compound, symmetry, case, functional, calculated E_g (direct) [eV], experiment
β-Si3N4, P63/m, "(0001) surface, 7.3 Å film", HSE06@PBE, 3.213, "bulk Si3N4 (γ, spinel, Fd-3m): band gap 5.05 eV"